## an isolated pair of neutral Li and Ga atoms, lowest electronic state found, head-on collision, by centre-of-mass energy
scalar-relativistic MP2 results
remark: not checked against measurements
minimum internuclear distance at a collision energy of 1000 eV: 0.2687 Å
minimum internuclear distance at a collision energy of 3000 eV: 0.1596 Å

## Ni, scandium substitutional
RPBE results
remark: this method missed its lab check
defect relaxation volume: 7.9 Å^3
slope of the defect formation energy versus biaxial strain in the (111) plane (tensile positive): -125 meV/%
strain derivative of the defect formation energy under uniaxial tension along [100]: -25 meV/%

## a-SiO2 slab with 4.1 surface OH per nm², RuO4 adsorbed on a full inhibitor layer of trimethoxy(phenyl)silane (bound by SiPh(OMe)3 + H* → SiC8H11O2* + CH4O; 2.1 per nm²), 1.45 nm² supercell
optB88-vdW//r2SCAN+rVV10 results
remark: not checked against measurements; one patch of a glass that a learned potential made; the slab has a lower form
molecular ΔE_ads (negative for binding): -0.59 eV

## amorphous InGaZnO4 cooled from the melt at 3 K/ps, O atom (bonded to 3 Ga; 2.74 Å from the defect) at interstitial H (charge +1; as a hydroxyl; nearest metals Ga at 2.3 Å, In at 2.5 Å, In at 2.8 Å, In at 3.1 Å and Zn at 3.2 Å)
DFT (r2SCAN) results
remark: not checked against measurements; a learned potential made the glass; without the cell's charged background, about 0.2 eV higher per unit of positive charge; with the core hole its sign may differ
O 1s XPS binding energy shift (initial-state approximation) referenced to the mean of all O sites in the defect-free film: -0.03 eV
initial-state chemical shift of the O 1s XPS binding energy from the same atom's defect-free value: 0.15 eV

## AlMe3 adsorbed on bare Cu2O(111), coverage 0.81 per nm², reacted: split into AlCH3 (on O), CH3 (on O) and CuCH3O (with CuO from the surface, unbound), 2 Al-C bonds opened
rev-vdW-DF2//r2SCAN+rVV10 results
remark: not checked against measurements; counts from the monomer, though the vapour can be largely dimers; other products may be lower
reactive chemisorption energy, gas-phase reference (negative = exothermic): -3.88 eV

## wurtzite ZnO(0001) with a bridging hydroxyl coverage of 5.6 OH/nm², reaction O-H* + MoO2Cl2 → O-MoO2Cl* + HCl (first ligand exchange), 1.08 nm² surface cell
r2SCAN+rVV10 results
remark: the polar slab has an unscreened field
formed Mo-O bond length in the final state (FS): 1.75 Å

## bare cubic TaN(100), distorted, reaction H2 → H* + H* (on the surface's metal atoms), supercell area 1.54 nm², p_gas = 10 Pa
transition-state theory on rev-vdW-DF2//r2SCAN+rVV10 results
remark: r2SCAN+rVV10 missed its lab check on barriers; a structure isn't fully relaxed; its electronic state is in doubt; the ideal slab's distortion is peculiar to this cell
Arrhenius parameter E_a for the rate constant from the adsorbed state at 250 °C: 0.29 eV
log10(k/s⁻¹) from the adsorbed state at 250 °C: 9.5
log10 k_r (reverse reaction, k_r in s⁻¹) at 250 °C: 2.8
decadic logarithm of the reaction probability per incident molecule at 250 °C: -5.2

## reaction Ni(Me-amd)* → Ni* + Me-amd* on Al/Ni-terminated NiAl(110) precovered with 4.3 CN per nm², 0.94 nm² cell, Me-amd: N,N'-dimethylacetamidinate
RPBE//rev-vdW-DF2 results
remark: the saddle has no imaginary mode on a rigid slab; the layer rearranges into a higher form than its reference, and a lower one may exist; the search may have missed a lower arrangement of the layer
ΔΔE_TS (covered − clean, each vs. gas phase): -1.06 eV

## gaseous ReBr3, name: rhenium tribromide
ωB97M-V//ωB97X-D3(BJ) results
remark: not checked against measurements
vertical ionization energy: 8.66 eV
adiabatic ionization energy (AIE): 8.11 eV
electron affinity at the fixed neutral geometry: 2.62 eV
adiabatic electron affinity: 2.70 eV
vertical detachment energy (VDE) of the anion: 3.16 eV

## MgO, niobium incorporated on the magnesium sublattice, defects of charge +3 at 1×10²⁰ cm⁻³, 300 K, single-mode relaxation time approximation, no scattering by free electrons or holes
r2SCAN + T-matrix and Boltzmann transport results
remark: this method missed its lab check on dopants that give free carriers; the defect's scattering is probably a little low
phonon frequency at 50% cumulative lattice thermal conductivity: 5.6 THz
phonon mean-free-path threshold below which 50% of heat conduction occurs: 28 nm

## AlH(CH3)Cl adspecies on the Al termination of RuAl(100)
detailed balance with unit sticking on rev-vdW-DF2 results
remark: this method missed its lab check on binding energies
lg(k_des/s⁻¹) at T = 200 °C: -5.4
lg(k_des/s⁻¹) at T = 300 °C: -1.3
lg(k_des/s⁻¹) at T = 400 °C: 1.5

## gaseous acetaldehyde (MeCHO), C atom (bonded to 3 H and C), gas phase, single molecule
r2SCAN on r2SCAN+rVV10 geometries results
Bader charge on C in the ground state: 0.01 e
net Bader charge of the core-ionized carbon atom, core-hole charge included: -1.10 e